When Ba5Ta2O10 in C2 is calculated with r2SCAN, the calculated density is 7.20 g/cm^3 and the atomization energy per atom is 6.37 eV per atom. We ran r2SCAN+rVV10 on Cl7Cs3SnSr in I4mm, tetragonal and found that its calculated density is 3.25 g/cm^3, its energy relative to competing phases is 34 meV atom⁻¹ and its atomization energy per atom is 3.62 eV per atom. When zirconyl sulfate in C2/c, monoclinic is calculated with r2SCAN, the calculated density is 3.49 g/cm^3, the energy relative to competing phases is 45 meV atom⁻¹ and the atomization energy per atom is 5.63 eV per atom. We ran PBEsol on Ir2MgV in Fm-3m, cubic and found that its calculated density is 13.72 g/cm^3 and its density of states at the Fermi energy is 1.29 per eV per atom. We ran r2SCAN+rVV10 on AsTe3 in P21/m (no spin) and found that its calculated density is 6.57 g/cm^3, its atomization energy per atom is 2.55 eV per atom and its density of states at the Fermi energy is 0.271 per eV per atom. We ran r2SCAN on BaPd2Si in Pmmn, orthorhombic and found that its calculated density is 6.86 g/cm^3, its energy relative to competing phases is 8 meV atom⁻¹, its atomization energy per atom is 4.47 eV per atom and its density of states at the Fermi energy is 0.37 per eV per atom. When HgS4Y2 in Fd-3m, cubic is calculated with r2SCAN+rVV10, the calculated density is 4.76 g/cm^3, the energy relative to competing phases is 28 meV atom⁻¹ and the atomization energy per atom is 4.88 eV per atom. When thallium lead iodide in Cmcm, orthorhombic is calculated with r2SCAN+rVV10, the calculated density is 6.48 g/cm^3, the energy relative to competing phases is -1 meV atom⁻¹ and the atomization energy per atom is 2.70 eV per atom. As measured, it has a density of 6.6 g/cm³ (measured density). We ran r2SCAN on LuO6SbSn in P312, trigonal and found that its calculated density is 7.42 g/cm^3 and its energy relative to competing phases is 31 meV atom⁻¹. We ran r2SCAN on Ba2Ca2FSbSn in Cmcm, orthorhombic and found that its calculated density is 4.59 g/cm^3 and its atomization energy per atom is 3.86 eV per atom. When CGe3Ni12Si3 in Pm, monoclinic (nonmagnetic calculation) is calculated with r2SCAN, the calculated density is 7.96 g/cm^3, the atomization energy per atom is 4.92 eV per atom and the density of states at the Fermi energy is 0.303 per eV per atom. We ran r2SCAN on B6Dy2Ni3 in Cmmm, orthorhombic and found that its calculated density is 8.19 g/cm^3, its energy relative to competing phases is 4 meV atom⁻¹ and its density of states at the Fermi energy is 0.32 per eV per atom. When Ni2TeZr in Fm-3m, cubic is calculated with PBE, the calculated density is 8.51 g/cm^3, the energy relative to competing phases is 405 meV atom⁻¹, the atomization energy per atom is 4.71 eV per atom and the density of states at the Fermi energy is 0.62 per eV per atom. When AlO8ReW in Cm, monoclinic is calculated with r2SCAN, the calculated density is 5.61 g/cm^3, the energy relative to competing phases is 18 meV atom⁻¹ and the atomization energy per atom is 6.07 eV per atom. We ran r2SCAN on BaGe2Mg2 in I4/mmm, tetragonal and found that its calculated density is 4.45 g/cm^3, its energy relative to competing phases is -13 meV atom⁻¹, its atomization energy per atom is 3.20 eV per atom and its density of states at the Fermi energy is 0.17 per eV per atom. When InNY3 in Pm-3m, cubic is calculated with PBE, the calculated density is 5.86 g/cm^3, the energy relative to competing phases is -109 meV atom⁻¹, the atomization energy per atom is 5.06 eV per atom and the density of states at the Fermi energy is 0.41 per eV per atom. When NaAlGe in P4/nmm is calculated with r2SCAN, the calculated density is 3.22 g/cm^3, the energy relative to competing phases is -120 meV atom⁻¹, the atomization energy per atom is 3.11 eV per atom and the density of states at the Fermi energy is 0.10 per eV per atom. We ran r2SCAN+rVV10 on AcO4Pa in Cmc21, orthorhombic and found that its calculated density is 8.59 g/cm^3 and its atomization energy per atom is 7.54 eV per atom. When AlMg2Rh2 in I4/mmm, tetragonal is calculated with r2SCAN, the calculated density is 6.09 g/cm^3, the energy relative to competing phases is -1 meV atom⁻¹, the atomization energy per atom is 4.32 eV per atom and the density of states at the Fermi energy is 0.19 per eV per atom. When LaMgSi in P4/nmm, tetragonal is calculated with r2SCAN, the calculated density is 4.35 g/cm^3, the atomization energy per atom is 4.02 eV per atom and the density of states at the Fermi energy is 0.291 per eV per atom. When AlGaI4 in I-4, tetragonal is calculated with r2SCAN+rVV10, the calculated density is 4.07 g/cm^3, the energy relative to competing phases is 55 meV atom⁻¹ and the atomization energy per atom is 2.66 eV per atom. We ran r2SCAN on AcPPd in Immm, orthorhombic and found that its calculated density is 8.76 g/cm^3, its atomization energy per atom is 4.88 eV per atom and its density of states at the Fermi energy is 0.266 per eV per atom. When F8PbSn in I-4m2, tetragonal is calculated with r2SCAN+rVV10, the calculated density is 6.49 g/cm^3, the energy relative to competing phases is -1 meV atom⁻¹ and the atomization energy per atom is 3.76 eV per atom. When Ag2Br3Cs2I in Amm2, orthorhombic is calculated with r2SCAN+rVV10, the calculated density is 5.07 g/cm^3, the energy relative to competing phases is 14 meV atom⁻¹ and the atomization energy per atom is 2.92 eV per atom. We ran r2SCAN on O6SbSnY in Pna21, orthorhombic and found that its calculated density is 6.36 g/cm^3, its energy relative to competing phases is 5 meV atom⁻¹ and its atomization energy per atom is 5.37 eV per atom. We ran PBE on shandite-type Pb2Rh3S2 and found that its calculated density is 9.55 g/cm^3, its energy relative to competing phases is -56 meV atom⁻¹, its atomization energy per atom is 4.54 eV per atom and its density of states at the Fermi energy is 0.51 per eV per atom. In experiments on it, the density is 9.85 g/cm³ (rhodplumsite). When Al6Nb30OSn18 in P-62m, hexagonal (nonmagnetic calculation) is calculated with r2SCAN, the calculated density is 8.33 g/cm^3, the atomization energy per atom is 5.27 eV per atom and the density of states at the Fermi energy is 0.402 per eV per atom. When H2N2Th in P21/m, monoclinic is calculated with r2SCAN+rVV10, the calculated density is 7.79 g/cm^3, the energy relative to competing phases is -15 meV atom⁻¹ and the atomization energy per atom is 5.22 eV per atom. When H2N2Th (R-3m) is measured, the density is 7.01 g/cm³ (powder, X-ray density). We ran r2SCAN on AgCa2Si2 in Cmcm, orthorhombic and found that its calculated density is 3.55 g/cm^3, its atomization energy per atom is 3.76 eV per atom and its density of states at the Fermi energy is 0.297 per eV per atom. When bismuth orthoborate in R-3c, rhombohedral is calculated with r2SCAN+rVV10, the calculated density is 6.89 g/cm^3, the energy relative to competing phases is 33 meV atom⁻¹ and the atomization energy per atom is 5.49 eV per atom. We ran r2SCAN+rVV10 on IrPtSrY2 in Pmmn, orthorhombic (nonmagnetic calculation) and found that its calculated density is 7.85 g/cm^3, its atomization energy per atom is 5.67 eV per atom and its density of states at the Fermi energy is 0.595 per eV per atom. We ran r2SCAN on AgCuLu2Pb2 in P3m1, trigonal and found that its calculated density is 11.42 g/cm^3, its energy relative to competing phases is 27 meV atom⁻¹, its atomization energy per atom is 3.90 eV per atom and its density of states at the Fermi energy is 0.13 per eV per atom.